{"compound": "thermal ALD of CoSi on Co/Si-terminated CoSi(100) from Co(iPr-amd)2, then SiH4", "system": "doses: 10 Pa for 2 s then 100 Pa for 10 s, with 5 s purges, iPr-amd: N,N'-diisopropylacetamidinate", "method": "a mean-field microkinetic model on r²SCAN+rVV10//rev-vdW-DF2 (worse than guessing on published processes)", "remark": "this model missed its lab check; growth from the precursor alone may be false; the precursor already loosens a ligand as it lands; the model has no sink for the precursor's carbon, so any that stays limits growth; the precursor may be bound too weakly, as this method favours another spin; the slab's lower magnetic state isn't used; no growth of CoSi, with solid SiC favoured; that may be false, as this functional puts deposition too far uphill", "net Co deposition per ALD cycle at 300 °C [atoms/nm²]": 0.00, "net Si deposition per ALD cycle at 300 °C [atoms/nm²]": 0.00, "net Co deposition per ALD cycle at 400 °C [atoms/nm²]": 0.00, "net Si deposition per ALD cycle at 400 °C [atoms/nm²]": 0.00}